According to r2SCAN, Ba2CuGeSi2 (Fmmm) has a sunlight absorbed by an opaque piece of 59 %, a daylight through a 10 nm film of 32 %, a width of hyperbolic range of 0.00 eV and a mean interband ε2 from 800 to 2500 nm of 15.
At the r2SCAN level, HfRhPdAl (F-43m) shows a bulk modulus of 186 GPa.
According to r2SCAN, YRu3B2 (P6/mmm) has a width of hyperbolic range of 0.00 eV and a mean interband ε2 from 800 to 2500 nm of 43.
At the r2SCAN level, Ba2Ga2SiO7 (P21) shows a shear modulus of 43.6 GPa, a Young's modulus of 113 GPa, a Poisson ratio of 0.30, a density of 4.95 g/cm³, a hydrostatic bulk modulus of 95.0 GPa and a universal anisotropy index of 0.08.
According to r2SCAN, LaMn6Sn4Ge2 (P6/mmm) has a magnetic moment of 1.69 μB per atom.
At the r2SCAN level, Y2ScZrO (P4/mmm) shows a reflectance (450 nm) of 54 %, a reflectance (550 nm) of 57 %, a reflectance (633 nm) of 57 % and a reflectance (650 nm) of 57 %.
According to r2SCAN, Zr3Mn2Cu (P4/mmm) has a wavelength (dip in reflectance) of 400 nm and a reflectance (dip in reflectance) of 41 %.
According to r2SCAN, FeRhPt2 (P4/mmm) has a states at Fermi level with spin-orbit coupling of 0.71 per eV per atom and a cohesive energy with spin-orbit coupling of 5.22 eV/atom.
According to r2SCAN+rVV10, La3YO (Pm-3m) has a mean Bader charge (La) of 0.40 e, a mean Bader charge (Y) of 0.25 e and a mean Bader charge (O) of -1.46 e.
At the r2SCAN+U level, TlBi2CrO6 (R3) shows an effective density of valence states at 300 K of 2.5e+20 per cm³, a distance to the next valence band of its spin of 0.30 eV and a distance to the valence top of the other spin of 0.71 eV.
At the r2SCAN level, Y4Pt3Ag (R-3m) shows a states at the Fermi level per eV per atom of its element (Y 4d) of 0.62, a states at the Fermi level per eV per atom of its element (Pt 5d) of 0.23 and a states at the Fermi level per eV per atom of its element (Ag 4d) of 0.053.
At the r2SCAN level, Sr2AgZnN (P21/m) shows a states at the Fermi level per eV per atom of its element (Sr 4d) of 0.40, a states at the Fermi level per eV per atom of its element (Ag 4d) of 0.025, a states at the Fermi level per eV per atom of its element (Zn 3d) of 0.013 and a states at the Fermi level per eV per atom of its element (N 2p) of 0.21.
According to r2SCAN+rVV10, Cu2ZrTe3 (C2/m) has a mean Bader basin volume (Cu) of 15.1 Å³, a mean Bader basin volume (Zr) of 14.8 Å³ and a mean Bader basin volume (Te) of 34.6 Å³.
At the r2SCAN level, SrCaB5O9Cl·H2O (P1) shows an elastic constant (C11) of 201 GPa, an elastic constant (C12) of 58.2 GPa, an elastic constant (C13) of 47.1 GPa, an elastic constant (C22) of 154 GPa, an elastic constant (C23) of 41.7 GPa and an elastic constant (C33) of 146 GPa.
At the r2SCAN shifted to the HSE06 gap level, normal spinel dilithium tetrachlorozincate shows an onset of direct absorption at 10 per μm of 6.62 eV, a direct absorption at 589 nm of 0.00 per μm and an efficiency of an ideal solar cell 0.5 μm thick by direct absorption of 0.0 %.
According to r2SCAN, LaAg2Sn (Fm-3m) has an elastic constant (C11) of 91.6 GPa, an elastic constant (C12) of 64.1 GPa and an elastic constant (C44) of 23.8 GPa.
At the r2SCAN level, Li5CuF8 (R-3m) shows an electron mass (in the ab plane) of 5.2 m_e and an electron mass (along c) of 4.8 m_e.
At the r2SCAN level, ordered Rb0.25K0.5Na0.25H (Cmcm) shows a calculated least direct gap of 3.73 eV.
At the r2SCAN level, LaYMn2Si4 (Pm) shows a states at the Fermi level per eV per atom of its element (La 5d) of 0.52, a states at the Fermi level per eV per atom of its element (La 4f) of 0.087, a states at the Fermi level per eV per atom of its element (Y 4d) of 0.52, a states at the Fermi level per eV per atom of its element (Mn 3d) of 0.68 and a states at the Fermi level per eV per atom of its element (Si 3p) of 0.15.
At the r2SCAN level, V4W4Cr (I4/mmm) shows a formation energy of -0.02 eV per atom.
At the r2SCAN+rVV10 level, KBaPSe4 (Pnma) shows a distance to the next valence band of 0.00 eV.
According to r2SCAN+rVV10, Sr2Ca3Bi4 (P21/c) has a states at Fermi level with spin-orbit coupling of 0.17 per eV per atom.
At the r2SCAN+rVV10 level, Bi2AlSe4Br (C2/m) shows a mean Bader charge (Bi) of 1.19 e, a mean Bader charge (Al) of 2.20 e, a mean Bader charge (Se) of -0.98 e and a mean Bader charge (Br) of -0.64 e.
According to r2SCAN, RbTl2Np3O12 (R-3m) has a volume of 17.9 Å³ per atom.